Simulation summary

At the r²SCAN level, RbHgAlF6 (No. 149) (remark: doubtful) shows a directionally averaged hole effective mass (harmonic mean) of 5.910 m0.
At the r²SCAN0 level, Hg3S2Se (No. 36) shows a theoretical electronic band gap of 0.98 eV.